## MgO (magnesium oxide), Na substituting for Mg complexed with B substituting for Mg (Na_Mg–B_Mg), lowest-energy configuration for each charge state
DFT-HSE06 results
remark: the supercell may bias an open shell's anisotropy; a charge isn't stable at this strain; not checked against measurements
formation energy shift for q = -1 at E_F = E_V under +2% in-plane biaxial strain on (001), energetically preferred orientation: -262 meV

## orthorhombic PZO, F substituting for O (F_O), Wyckoff 4g, CN = 2 (Zr) + 1 (Pb), ⟨d⟩ = 2.21 Å
DD-RSH-CAM results
remark: this charge state isn't settled
nearest-neighbor F-Zr distance (charge state +1): 2.18 angstrom
F dopant offset from the lattice site at q = +1: 0.24 angstrom
nearest-neighbor F-Zr distance (charge state -3): 2.25 angstrom
F dopant offset from the lattice site at q = -3: 1.08 angstrom

## ZnO (zinc oxide), Sr substituting for Zn (Sr_Zn), with 1 × 10²⁰ cm⁻³ of charge-neutral defects
PBEsol (partly with r²SCAN force constants) + T-matrix and Boltzmann transport results
remark: the same calculation in r2SCAN missed its lab check; the longest shear waves are probably too slow
average phonon-defect relaxation rate 1/τ at 0.5 THz, force-constant change only: 0.10 ns⁻¹
average phonon-defect relaxation rate 1/τ at 1 THz, force-constant change only: 1.7 ns⁻¹

## MoSe2 (5 layers) in stacking configuration AbA→BcB→CaC→AbA→CaC, stacking sequence read from the bottom up, capital letters denote anions
DFT (LDA) results
remark: not checked against measurements
lattice parameter fixed to that of the isolated monolayer: 3.244 angstrom
electrostatic potential jump from the vacuum below to the vacuum above: -137.2 mV
perpendicular 2D polarization P_⊥ (positive from bottom to top): -1.215 pC/m

## amorphous ternary oxide containing indium and gallium in a mole ratio of 3 to 1, O atom (neighbours Ga at 1.92 Å (which has 4 O), In at 2.21 Å (5 O), In at 2.32 Å (5 O), In at 2.48 Å (6 O); 3.15 Å from the defect) at an O vacancy holding one H (charge +1; as H on metal; the missing O was bonded to 2 In and 2 Ga; nearest metals Ga at 1.9 Å, In at 2.3 Å, Ga at 2.4 Å, In at 2.5 Å and Ga at 3.4 Å)
LAK ΔSCF on r²SCAN geometries results
remark: not checked against measurements; a learned potential made the glass; the structure isn't a minimum in HSE06; includes a lasting rearrangement of the glass; without the cell's charged background, about 0.2 eV higher per unit of positive charge
O 1s core-level binding energy shift relative to the O average in the defect-free film: 0.87 eV

## GaAs (F-43m) with Tl on 1.56% of the Ga sites (3.4×10²⁰ cm⁻³), periodic array of neutral dopants, at the undoped r2SCAN lattice, no spin-orbit coupling
TASK on r²SCAN geometries results
remark: not checked against measurements
shift of the valence band maximum on doping, referenced to the host atomic cores: 0.020 eV
unfolded weight at the valence band edge E_v: 98 %
Tl character of the VBM: 0.9 %
doping-induced conduction band edge shift (aligned at the host cores): -0.012 eV
band-unfolding weight of the CBM state: 100 %
Tl character of the CBM: 1.7 %

## lone P adatom on an octahedrally coordinated (1T) HfS2 monolayer
HSE06//r²SCAN+rVV10 results
remark: the same calculation in r2SCAN+rVV10 missed its lab check on barriers
activation energy for adatom hopping along the easiest direction: 0.451 eV

## HCOOH(a) → HCO(a) + OH(a) on Ru(0001) precovered with 2.0 × 10¹⁴ CH2CHCHCH2/cm², surface cell area 1.02 nm²
harmonic transition-state theory on r²SCAN+rVV10//rev-vdW-DF2 results
remark: the same calculation in rev-vdW-DF2 missed its lab check on clean surfaces' barriers; any barrier to entering the layer is left out
log10 of the unblocked reaction probability per gas-surface encounter at 300 °C (no blocking by the layer): 0.0

## surface reaction CH3I(ads) → CH3(ads) + I(ads) on ScSi(010) with mixed Sc/Si termination (c < a < b)
harmonic transition-state theory on rev-vdW-DF2 results
remark: this method missed its lab check on barriers
log10 of the rate constant of the forward reaction in s⁻¹ at 200 °C: 12.3
log10 of the rate constant of the forward reaction in s⁻¹ at 300 °C: 12.4
log10 of the rate constant of the forward reaction in s⁻¹ at 400 °C: 12.6
log10 k_b (s⁻¹ per site, unit coverages) at 300 °C: -8.1
reactive sticking coefficient at 300 °C (log10): 0.0

## Ca-Sn codoped zincblende GaN with 12.5% and 12.5% of the cations replaced, respectively, zero external stress, random alloy modelled by one Ga36Ca6Sn6N48 SQS
DFT-r2SCAN results
remark: not checked against measurements
energy above the wurtzite phase: 16.6 meV per formula unit

## zinc blende ZnS (F-43m), Li in an interstitial position (Li_i), most stable configuration on the diffusion path
DFT-r2SCAN results
remark: not checked against measurements
defect relaxation volume in charge state +1 at E_F = E_VBM: 11.2 Å³
relaxation volume of the defect with charge +1, electron chemical potential at the CBM: 20.6 Å³

## a-In–Ga–Zn–O with cation ratio In:Ga:Zn = 2:1:3, H atom (neighbours Zn at 1.56 Å (which has 3 O); nearest O at 2.53 and 2.81 Å) at an O vacancy holding two H (charge 0; as two H on metals; the missing O was bonded to 3 In and 1 Zn; nearest metals In at 2.0 Å, In at 2.1 Å, Zn at 2.5 Å, In at 2.6 Å and Zn at 3.2 Å)
LAK on r²SCAN geometries results
remark: such values missed their lab check, which had only other elements; a learned potential made the glass
²H C_Q: 0.071 MHz
EFG asymmetry parameter η: 0.03

## monoclinic hafnia (P2_1/c), H in an interstitial position complexed with Ti substituting for Hf (H_i–Ti_Hf), spin magnetic moments of 0 and 1 μB in charge states +1 and 0, respectively, metastable in charge state +1
DFT-HSE06 results
remark: such energies were too low in their lab check
vertical photoluminescence energy for electron capture at charge +1: 1.37 eV
vertical electron photoionization energy of the defect in charge state 0: 3.45 eV

## O-deficient site (V_O) with added N close to the a-HfO2/a-InGaZn4O7 interface, depth in a-HfO2 = 1.0 Å, relative to interface 1
DFT-HSE06 results
remark: one site in one model; the defect moves or rebonds away from this site; a lower structure may be missing; includes a wider rearrangement of the stack; not checked against measurements
binding energy with respect to atomic N (positive = exothermic binding) at E_F = E_V of amorphous InGaZn4O7: 6.66 eV
energy gain on capture of a free N atom (positive if bound), Fermi level at the centre of the a-InGaZn4O7 gap: 2.95 eV

## dissociation step *Al(CH3)3 → *Al(CH3)2 + *CH3 on Br/Mo(321) with 6.3 Br atoms per nm² already on the surface, surface cell area 1.11 nm²
RPBE//rev-vdW-DF2 results
transition-state energy referenced to the vapor-phase reactant: 1.40 eV

## reaction Co(CO)3(NO)* → Co(CO)2(NO)* + CO* on the Al/Co termination of CoAl(110) precovered by CH3CH(CH2)CH3 at 2.2 per nm², surface cell area 0.91 nm²
r²SCAN+rVV10//rev-vdW-DF2 results
remark: the same calculation in rev-vdW-DF2 missed its lab check on clean surfaces' barriers; any barrier to entering the layer is left out; the saddle is mainly another motion than the bond's breaking; the slab's lower magnetic state isn't used
transition-state energy referenced to the vapor-phase reactant: -3.34 eV